First-principles data

## Ti₁₃S₂₄(110) [No. 2], top layer Ti, then 12 S
r2SCAN meta-GGA results
work function: 4.56 eV

## AgLaBaSe₃(001) [No. 63], top layer half a layer of BaAgSe, then Se, from the bulk band edges
HSE06 hybrid DFT results
ionization potential: 5.21 eV